Calculated properties

Task: estimate the r2SCAN meta-GGA result for Hf2O in Pnnm, no. 58.
Answer: mass per unit volume 13.55 g/cm3, average distance from each atom to its closest neighbor 2.261 Å, lattice parameter a 5.073 Å, lattice parameter b 5.704 Å, unit cell dimension c 3.159 Å and mean Hf-site bond distance (CN = 3) 2.268 Å

Q: What does r2SCAN meta-GGA give for V2MoRuN2 in C2?
A: The mass per unit volume is 8.204 g/cm3, the average distance from each atom to its closest neighbor is 2.007 Å and the mean nearest-neighbour (NN) distance of vanadium for a coordination number of 3 is 2.032 Å.

Task: estimate the r2SCAN meta-GGA result for pyrite-type SiO2 in Pa-3.
Answer: mass per unit volume 4.550 g/cm3, average distance from each atom to its closest neighbor 1.816 Å, lattice parameter a 4.443 Å and mean Si-site bond distance (CN = 6) 1.816 Å
As measured, SiO2 (tridymite, orthorhombic) has a density of 2.27 g/cm³.

Task: estimate the r2SCAN meta-GGA result for HgZn2Se3 in C2, no. 5.
Answer: mass per unit volume 6.925 g/cm3, average distance from each atom to its closest neighbor 2.483 Å, lattice parameter a 7.237 Å, lattice parameter b 3.961 Å, unit cell dimension c 9.535 Å and β (conventional cell) 94.43 °

Task: estimate the HSE06 hybrid DFT result for Al4CSO3 in Cmc21, no. 36.
Answer: mass per unit volume 2.740 g/cm3, average distance from each atom to its closest neighbor 1.873 Å, lattice parameter a 5.840 Å, lattice parameter b 9.016 Å, unit cell dimension c 9.209 Å and mean nearest-neighbour (NN) distance of oxygen for a coordination number of 3 1.816 Å

Task: estimate the GGA-PBEsol result for Nd6IrO12 in R-3, no. 148 (remark: doubtful).
Answer: mass per unit volume 7.826 g/cm3, average distance from each atom to its closest neighbor 2.147 Å, lattice parameter a 9.913 Å, unit cell dimension c 9.347 Å and mean Nd-site bond distance (CN = 7) 2.352 Å

Task: estimate the r2SCAN meta-GGA result for AuInS2 in I-42d, no. 122.
Answer: mass per unit volume 6.458 g/cm3, average distance from each atom to its closest neighbor 2.498 Å, lattice parameter a 5.802 Å, unit cell dimension c 11.49 Å and mean Au-site bond distance (CN = 4) 2.515 Å

Q: What does r2SCAN meta-GGA give for SnGe5N8 in F-43m, no. 216 (+0.8% biaxial strain parallel to (001))?
A: The mass per unit volume is 6.672 g/cm3, the average distance from each atom to its closest neighbor is 1.961 Å, the shortest Sn–neighbor distance in the first coordination shell is 2.024 Å, the d_max from Sn to its first coordination shell is 2.024 Å and the lattice strain Δd/d0 of the (001) planes is -0.785 %.

Q: What does r2SCAN meta-GGA give for La2NiTe in R-3m, no. 166?
A: The mass per unit volume is 6.440 g/cm3, the average distance from each atom to its closest neighbor is 3.028 Å, the lattice parameter a is 4.232 Å, the unit cell dimension c is 23.15 Å and the mean Ni-site bond distance (CN = 6) is 2.934 Å.

Q: What does r2SCAN meta-GGA give for Ti6Mn3Tl2In in Cmmm, no. 65?
A: The mass per unit volume is 8.331 g/cm3, the average distance from each atom to its closest neighbor is 2.670 Å, the lattice parameter a is 4.316 Å, the lattice parameter b is 12.96 Å, the unit cell dimension c is 6.955 Å and the mean nearest-neighbour (NN) distance of indium for a coordination number of 12 is 3.013 Å.

Task: estimate the r2SCAN meta-GGA result for MgAuIn in F-43m, no. 216.
Answer: mass per unit volume 8.323 g/cm3, average distance from each atom to its closest neighbor 2.792 Å, lattice parameter a 6.449 Å and mean Au-site bond distance (CN = 8) 2.792 Å

Task: estimate the r2SCAN meta-GGA result for AgNi4Zn5 in P4/mmm.
Answer: mass per unit volume 8.991 g/cm3, average distance from each atom to its closest neighbor 2.505 Å, lattice parameter a 2.723 Å, unit cell dimension c 16.67 Å and mean Ag-site bond distance (CN = 8) 2.774 Å

Task: estimate the r2SCAN meta-GGA result for CuTl3As2Se2 in P-4m2, no. 115.
Answer: mass per unit volume 7.237 g/cm3, average distance from each atom to its closest neighbor 2.602 Å, lattice parameter a 4.344 Å, unit cell dimension c 11.97 Å and mean Tl-site bond distance (CN = 4) 2.708 Å

Task: estimate the r2SCAN meta-GGA result for TiV2Si2 in P4/mbm.
Answer: mass per unit volume 5.045 g/cm3, average distance from each atom to its closest neighbor 2.430 Å, lattice parameter a 6.484 Å, unit cell dimension c 3.224 Å and mean V-site bond distance (CN = 6) 2.507 Å

Task: estimate the HSE06 hybrid DFT result for Mg2BeO3 in Cc.
Answer: mass per unit volume 2.946 g/cm3, average distance from each atom to its closest neighbor 1.761 Å, lattice parameter a 5.224 Å, lattice parameter b 9.230 Å, unit cell dimension c 5.176 Å and β (conventional cell) 107.4 °

Q: What does HSE06 hybrid DFT give for rock salt barium oxide in Fm-3m, no. 225 (+1% biaxial strain parallel to (110))?
A: The mass per unit volume is 5.954 g/cm3, the average distance from each atom to its closest neighbor is 2.768 Å, the shortest O–neighbor distance in the first coordination shell is 2.768 Å, the d_max from O to its first coordination shell is 2.792 Å and the lattice strain Δd/d0 of the (110) planes is -0.779 %.
Experimentally, unstrained BaO (Fm-3m) has a density of 5.992 g/cm³.